DFT results

indium bismuth selenide (In3Bi3Se8) (R-3m), Si_Bi defect, 1 out of 6 by r2SCAN+SOC (remark: doubtful: it includes the strain energy of another functional's geometry) -> substitution energy 0.75 eV
SnGe5S3Te3 (P1), Li_Ge defect (site 3 of 5), 1 out of 10 by rev-vdW-DF2 (remark: doubtful: it includes the strain energy of another functional's geometry) -> substitution energy -1.38 eV
indium gallium antimonide (In5GaSb6) (Pmm2), Sn_In defect (site 1 of 3), 1 out of 20 by DFT-r2SCAN (remark: doubtful) -> substitution energy 0.75 eV
lead ruthenium zirconium oxide (PbRu2ZrO6) (R3), Ag_Pb defect, 1 out of 4 by DFT-PBEsol -> substitution energy 1.33 eV